Computed values

At the r2SCAN+D3(BJ) level, Pt₂S₂Se₄Sn in C2/m, #12 shows a lowest Γ-point phonon frequency excluding acoustic modes (imaginary reported as negative) of 72.05 cm^-1.
According to SevenNet-l3i5 (machine-learned potential), AlMn₃ in Fm3̄m, #225 (remark: not the ground state) has a lowest Γ-point phonon frequency excluding acoustic modes (imaginary reported as negative) of -60.19 cm^-1.
According to r2SCAN meta-GGA, AlB3As4 in R3m (at 8 GPa) has a lowest Γ-point phonon frequency excluding acoustic modes (imaginary reported as negative) of 70.25 cm^-1.
At the rVV10 level, Se₄Sn₃Te₂ in P3̄m1, #164 (cell parameters taken from Pt₃Se₄Te₂) shows a lowest Γ-point phonon frequency excluding acoustic modes (imaginary reported as negative) of 39.07 cm^-1.
At the r2SCAN meta-GGA level, Be2C3 in Pnnm (+2.4% uniaxial strain along [010]) shows a lowest Γ-point phonon frequency excluding acoustic modes (imaginary reported as negative) of 259.9 cm^-1, a ⟨ε∞⟩ of 6.895 and a mean long-wavelength refractive index of 2.626.
At the DFT (PBEsol) level, AlLiO₄Zn₂ in I4̄2m, #121 shows a lowest Γ-point phonon frequency excluding acoustic modes (imaginary reported as negative) of 155.4 cm^-1, a ⟨ε∞⟩ of 3.596, a mean phonon thermal conductivity κph at a temperature of 300 K of 22.96 W/m·K, a phonon thermal conductivity perpendicular to the c-axis at room temperature of 22.42 W/m·K, a lattice contribution to the c-axis thermal conductivity at room temperature of 24.05 W/m·K and an orientation-averaged phonon thermal conductivity at room temperature for isotopically pure material of 24.84 W/m·K.
At the DFT-LDA level, CdHgSe₂ in R3m, #160 shows a lowest Γ-point phonon frequency excluding acoustic modes (imaginary reported as negative) of 17.34 cm^-1.
According to DFT (PBEsol), CuHfIr in Cmcm, #63 (-1.6% (010) biaxial strain) has a lowest Γ-point phonon frequency excluding acoustic modes (imaginary reported as negative) of 84.71 cm^-1.
At the PET-OMAD-S (machine-learned potential) level, AlN₃Sc₂ in C2/m, #12 (cell parameters taken from Sc₂GaN₃) shows a lowest Γ-point phonon frequency excluding acoustic modes (imaginary reported as negative) of 108.4 cm^-1.
At the rVV10 level, InGeS3 in P-31m shows a lowest Γ-point phonon frequency excluding acoustic modes (imaginary reported as negative) of 46.65 cm^-1.
At the r2SCAN meta-GGA level, HfPtPdCu in I-4m2 (+1.6% biaxial strain in the (001) plane) shows a lowest Γ-point phonon frequency excluding acoustic modes (imaginary reported as negative) of 119.9 cm^-1.
According to vdW-DF-cx, BrCl₂K in R3̄m, #166 (cell parameters taken from RbBrCl₂) has a lowest Γ-point phonon frequency excluding acoustic modes (imaginary reported as negative) of 57.79 cm^-1.